Simulation summary

| Compound | Space group | System | Method | Remark | Result |
|---|---|---|---|---|---|
| IrO₂ (iridium oxide) | P4₂/mnm | interstitial Cl atom, competing low-energy geometry, Cl_O plus the kicked-out O in an off-lattice position, Cl coordination: 3 Ir + 4 O, d(Cl–nearest ideal O site) = 0.26 Å | DFT (r2SCAN) | not checked against measurements | energy relative to the most stable r2SCAN site (Cl with 3 Ir and 2 O neighbors, host O displaced off the lattice sites) excluding zero-point energy 0.06 eV |
| RhSi (rhodium silicide) | Pnma | interstitial C atom, other low-energy C position, 1 Si + 3 Rh coordination, distance to nearest ideal Si site 1.50 Å | r2SCAN+rVV10 on rescaled r2SCAN geometries | not checked against measurements | site energy relative to the r2SCAN minimum, C surrounded by 3 Si and 2 Rh with displaced host Si, ZPE-uncorrected 0.13 eV |
| Ni2Al3 | P-3m1 | interstitial I, another low site, I takes a site of Al and pushes that atom out, I next to 5 Ni and 6 Al, host Al displaced off the lattice sites, 0.28 Å from the nearest ideal Al site | RPBE on rescaled r2SCAN geometries | not checked against measurements; the lowest interstitial has a host atom off its site, which may take a high barrier to reach | energy relative to the most stable r2SCAN site (I with 6 Ni and 6 Al neighbors, host Al displaced off the lattice sites) excluding zero-point energy 0.08 eV |
| Pt | Fm-3m | interstitial He, another low site, He next to 6 Pt, 1.97 Å from the nearest ideal Pt site | RPBE on rescaled r2SCAN geometries | not checked against measurements; run without spin, though r2SCAN would give the crystal moments | ZPE-uncorrected site energy measured from the r2SCAN-preferred helium site (2-fold coordinated by platinum) 0.00 eV |
| Pd (palladium) | Fm3̄m | interstitial I atom, alternative low-energy site, I coordinated by 7 Pd, 1.79 Å from the nearest ideal Pd position | RPBE on rescaled r2SCAN geometries | not checked against measurements; run without spin, though r2SCAN would give the crystal moments; the small cell strains the interstitial, raising its energy | site energy relative to the r2SCAN minimum, I surrounded by 10 Pd with displaced host Pd, ZPE-uncorrected 0.08 eV |
| TiTaN2 | I41/amd | interstitial F, another low site, F next to 2 Ti and 1 Ta and 4 N, host N displaced off the lattice sites, 0.78 Å from the nearest ideal N site | r2SCAN+rVV10 on rescaled r2SCAN geometries | not checked against measurements; the real crystal is probably full of vacancies, unlike this ideal one | relative site energy vs. the most stable r2SCAN site, F next to 1 Ti and 2 Ta and 4 N, with host N displaced off the lattice sites, ZPE not included 0.11 eV |
| CoSi2 | Fm-3m | interstitial O, another low site, O next to 2 Si, host Co displaced off the lattice sites, 1.08 Å from the nearest ideal Co site | RPBE on rescaled r2SCAN geometries | not checked against measurements | relative energy above the r2SCAN lowest-energy site, where O has 2 Si nearest neighbors and host Co atoms are relaxed off their lattice sites, no ZPE 0.07 eV |
| AlN₂Ti | I4₁/amd | interstitial Br atom, secondary low-energy Br kick-out site at N, 3 Al, 3 Ti and 11 N nearest neighbours, off-site N relaxation, 0.10 Å from the nearest ideal N site | DFT (r2SCAN) | not checked against measurements; the small cell strains the interstitial, raising its energy | relative site energy vs. the most stable r2SCAN site, Br next to 3 Al and 3 Ti and 8 N, with host N displaced off the lattice sites, ZPE not included 0.07 eV |